Simulation summary

As measured, KAgF4 (I4/mcm) has a density of 3.81 g/cm³ (KBrF4 type, powder, X-ray density). With r2SCAN+rVV10, we obtain for KAgF4 in I4/mcm a density of 3.88 g/cm³, an E_compound − E_competing phases of -78 meV/atom and an atomisation energy per atom of 3.22 eV atom⁻¹.

With vdW-DF-cx, we obtain for TiZnPb2O5 in #107 a density of 7.50 g/cm³.

Calculations on LuAgOTe in P4/nmm with r2SCAN+rVV10 yield a density of 9.13 g/cm³ and an E_compound − E_competing phases of 57 meV/atom.

Calculations on Bi2CsF7 in #12 with r2SCAN yield a density of 5.83 g/cm³, an E_compound − E_competing phases of 18 meV/atom and an atomisation energy per atom of 3.84 eV atom⁻¹.

In the lab, RbBiF4 (Fm-3m) shows a density of 6.3 g/cm³. With r2SCAN, we obtain for RbBiF4 in I41md a density of 5.56 g/cm³, an E_compound − E_competing phases of 37 meV/atom and an atomisation energy per atom of 3.83 eV atom⁻¹.

With r2SCAN+rVV10, we obtain for CsCl-type BeTi a density of 3.78 g/cm³, an E_compound − E_competing phases of 26 meV/atom, an atomisation energy per atom of 4.56 eV atom⁻¹ and a DOS at EF of 0.24 per eV per atom.

Calculations on ScNdRb2Se4 in #166 with r2SCAN+rVV10 yield a density of 4.71 g/cm³ and an E_compound − E_competing phases of 26 meV/atom.

Calculations on NiMn3Sr2As4 in #12 with r2SCAN yield a density of 5.28 g/cm³, an E_compound − E_competing phases of 71 meV/atom, an atomisation energy per atom of 3.75 eV atom⁻¹ and a DOS at EF of 0.26 per eV per atom.

Experiment gives OsP2 (Pnnm) a density of 9.531 g/cm³ (loellingite, 298 K). With r2SCAN, we obtain for marcasite-type osmium diphosphide a density of 9.44 g/cm³, an E_compound − E_competing phases of -129 meV/atom and an atomisation energy per atom of 5.57 eV atom⁻¹.

Calculations on Cs3Ti4F16 in C2/m with r2SCAN yield a density of 3.45 g/cm³, an atomisation energy per atom of 5.05 eV atom⁻¹ and a DOS at EF of 0.228 per eV per atom.

With r2SCAN, we obtain for PtNbGe in #62 a density of 12.45 g/cm³, an E_compound − E_competing phases of -9 meV/atom, an atomisation energy per atom of 5.91 eV atom⁻¹ and a DOS at EF of 0.53 per eV per atom.

Calculations on WLiO2 in #2 with r2SCAN yield a density of 9.95 g/cm³, an E_compound − E_competing phases of 164 meV/atom and an atomisation energy per atom of 5.76 eV atom⁻¹.

Calculations on Rb3VO4 (rubidium orthovanadate) in #4 with r2SCAN yield a density of 3.82 g/cm³, an E_compound − E_competing phases of 33 meV/atom and an atomisation energy per atom of 4.60 eV atom⁻¹.

With PBE, we obtain for Ga5Nb in #139 a density of 7.10 g/cm³, an atomisation energy per atom of 3.53 eV atom⁻¹ and a DOS at EF of 0.26 per eV per atom.

Calculations on AgCrF3 in C2/c with r2SCAN+U yield a density of 5.33 g/cm³ and an E_compound − E_competing phases of 355 meV/atom.

Calculations on Bi2LuO4Br in #123 with PBE yield a density of 8.66 g/cm³, an E_compound − E_competing phases of -30 meV/atom and an atomisation energy per atom of 4.83 eV atom⁻¹.

In experiments on Ca2BN2F (Pnma), the density is 2.745 g/cm³ (orthorhombic, from X-ray cell). Calculations on Ca2BN2F in #62 with r2SCAN yield a density of 2.76 g/cm³ and an atomisation energy per atom of 5.57 eV atom⁻¹.

Calculations on InNb3 in #123 with r2SCAN yield a density of 8.67 g/cm³, an atomisation energy per atom of 5.51 eV atom⁻¹ and a DOS at EF of 0.542 per eV per atom.

Measurements on O2 (solid, Pm-3n) find a density of 1.359 g/cm³ (54.36 K, solid at melting point). Calculations on O in C2/m with r2SCAN+D4 yield a density of 2.28 g/cm³ and an E_compound − E_competing phases of 166 meV/atom.

Calculations on double perovskite MgPb2TeO6 in #148 with r2SCAN yield a density of 8.64 g/cm³, an E_compound − E_competing phases of 0 meV/atom and an atomisation energy per atom of 4.28 eV atom⁻¹.

With r2SCAN, we obtain for CdCu2O4 in #227 a density of 6.40 g/cm³, an E_compound − E_competing phases of 90 meV/atom and an atomisation energy per atom of 3.67 eV atom⁻¹.

Experimentally, SiO2 (amorphous, fused quartz glass) has a density of 2.2 g/cm³ (293 K). Experimentally, SiO2 (phase not stated) has a cohesive energy of 1861.3 kJ/mol (atomization enthalpy from thermochemical formation enthalpies). With r2SCAN, we obtain for SiO2 (silicon(IV) oxide) in #194 a density of 1.58 g/cm³, an E_compound − E_competing phases of 42 meV/atom and an atomisation energy per atom of 6.43 eV atom⁻¹.

With r2SCAN, we obtain for Rb10Cd2O7 in R-3 a density of 4.03 g/cm³, an E_compound − E_competing phases of 92 meV/atom and an atomisation energy per atom of 2.65 eV atom⁻¹.

Calculations on Zn2C in Fm-3m with r2SCAN yield a density of 6.92 g/cm³, an E_compound − E_competing phases of 633 meV/atom and an atomisation energy per atom of 2.89 eV atom⁻¹.

Calculations on TiBaS2 in #11 with r2SCAN yield a density of 4.32 g/cm³, an E_compound − E_competing phases of 176 meV/atom, an atomisation energy per atom of 5.02 eV atom⁻¹ and a DOS at EF of 0.33 per eV per atom.

Calculations on TaSeBr in P-1 (no spin) with r2SCAN yield a density of 7.39 g/cm³ and an atomisation energy per atom of 4.89 eV atom⁻¹.

With r2SCAN, we obtain for OsZn5 in P63/mmc a density of 10.21 g/cm³, an atomisation energy per atom of 2.49 eV atom⁻¹ and a DOS at EF of 0.45 per eV per atom.

With r2SCAN, we obtain for VZnKO4 in #9 a density of 3.23 g/cm³ and an atomisation energy per atom of 4.93 eV atom⁻¹.

With r2SCAN, we obtain for CuAgF4 in #14 a density of 5.52 g/cm³, an E_compound − E_competing phases of 15 meV/atom and an atomisation energy per atom of 3.29 eV atom⁻¹.

With r2SCAN, we obtain for BAsO3 in #146 a density of 1.59 g/cm³.

With r2SCAN, we obtain for Th4Y2O11 in #8 a density of 8.37 g/cm³ and an atomisation energy per atom of 7.76 eV atom⁻¹.

Calculations on KCoPt3O8 in R-3m with r2SCAN yield a density of 6.70 g/cm³, an E_compound − E_competing phases of -32 meV/atom and an atomisation energy per atom of 4.43 eV atom⁻¹.